Computed values

According to r²SCAN, a Ti_Co^0 center in cubic TiNbCo4 [F-43m] (24-atom host supercell) has a density of states within about 0.4 eV of the Fermi energy of 1.260 states/eV per atom.

At the GGA-PBEsol level, NiAs-type NiBi [P63/mmc] shows a density of states within about 0.4 eV of the Fermi energy of 0.615 states/eV per atom.

At the GGA-PBEsol level, a neutral P vacancy (next to 6 Y) in Y3TlP4 [Pm-3m] (32-atom cell) shows a density of states within about 0.4 eV of the Fermi energy of 0.331 states/eV per atom.

According to DFT-LDA, a neutral O vacancy in rutile VO2 [P42/mnm] (24-atom cell) has a density of states within about 0.4 eV of the Fermi energy of 0.646 states/eV per atom, a spin polarization near the Fermi level of 11.91 % and a largest local magnetic moment (spin contribution) of 0.484 μB.

According to r²SCAN, V substituting for Ta in TiTaNbC3 [P3m1] (1 in 4) has a density of states within about 0.4 eV of the Fermi energy of 0.343 states/eV per atom.

At the r2SCAN+D3(BJ)-ATM level, a Sb_Te center in trigonal Hf2SSe2Te [P3m1] (substitution level 1/4) shows a density of states within about 0.4 eV of the Fermi energy of 0.168 states/eV per atom.

According to DFT-LDA, tetragonal AlIn3 [I4/mmm] (remark: doubtful) has a density of states within about 0.4 eV of the Fermi energy of 0.410 states/eV per atom.

According to DFT-LDA, a B_i^0 center in tetragonal WGe2 [I4/mmm] (27-atom host supercell) has a density of states within about 0.4 eV of the Fermi energy of 0.276 states/eV per atom.